Simulation summary

compound, space group, system, theory, remark, result
chalcopyrite AgTlSe2, -, -, LDA, doubtful: it includes the strain energy of another functional's geometry, heat of formation -0.11 eV/atom
BaSrLaTaO6, No. 8, -, HSE06, -, computed smallest direct gap 5.407 eV
Cs2KCuF6, No. 225, "biaxial ε∥ = -0.8%, (111) plane", r2SCAN+rVV10, -, largest on-site spin moment 1.231 μB; strain energy 0.483 meV atom⁻¹; average in-plane stress (tensile positive) -0.568 GPa
NbSiC, No. 129, -, WC, doubtful: it includes the strain energy of another functional's geometry, heat of formation -0.16 eV/atom
YAl2GaN4, No. 25, -, PBEsol, -, lowest q = 0 optical phonon frequency ν_opt (minus sign if imaginary) 127.1 cm-1; average ε∞ 5.972; polarization-averaged long-wavelength refractive index 2.444
Hf4ZrN4, No. 87, -, HSEsol, -, computed Eg 0.00 eV
Nb4W, I4/m, +1.5% biaxial strain in the (001) plane, HSE12, "doubtful: the k-mesh, or the interpolation on it, may be too coarse; without LO-TO splitting", highest phonon wavenumber at q = 0 (without LO–TO splitting) 226 cm-1
CaCo2Si2, No. 139, "biaxial ε∥ = +1.2%, (001) plane", HSE06, -, electronic density of states near the Fermi level (within about 0.2 eV) 0.223 states/eV per atom; strain energy 3.764 meV atom⁻¹; average in-plane stress (tensile positive) 3.351 GPa